Simulation summary

Calculations on a defect pair of boron at the silicon position and copper in an interstitial position (B(Si)–Cu(i)) in α-quartz SiO2 (P3221) (C1 geometry, q = +1) with PBEsol at r²SCAN's lattice yield a mean B–O distance (defect B to 2 O neighbours) of 1.407 angstrom.